Calculated properties

formula, space group, theory, result
MnMgP₂O₇, C2, DFT (r2SCAN), net moment 0.00 μB/atom
NiHgCs₂Br₆, Fm-3m, r2SCAN+rVV10, net moment 0.00 μB/atom
NaLi2AlH6, R3, DFT (r2SCAN), energy of formation -0.31 eV/atom
Mg2NbNi3As3, P3m1, DFT (r2SCAN), density 6.39 g/cm³; energy above competing phases 74 meV/atom; cohesive energy 4.09 eV/atom; states at Fermi level 0.45 per eV per atom
In2TiBr6, P4/mnc, DFT (r2SCAN), density 4.55 g/cm³; energy above competing phases 22 meV/atom; cohesive energy 3.05 eV/atom
NbEuB₄, Cmmm, DFT (r2SCAN), largest atomic moment 6.42 μB; magnetisation 0.00 T; size of the spin polarisation at Fermi level 0.0 %; lead of parallel spins over the best other order -5 meV per magnetic atom
CoFeO₅P, C2/c, a study of an altermagnet's splitting in HSE06 (with r2SCAN+rVV10's k-mesh correction), mean altermagnetic splitting in HSE06 0.097 eV
MoSi, P2₁3, DFT (r2SCAN), volume 14.3 Å³/atom